Simulation summary

EAM (force field) gives TiPd2Ag4 (C2/m) (+0.5% uniaxial strain along [010]) (remark: doubtful: it relaxed to a cell whose proportions differ from the given one's by over 8%) an average volume per atom of 16 Å³ per atom.

PBEsol predicts that Fe7Pt (Cmmm) has an average volume per atom of 12 Å³ per atom.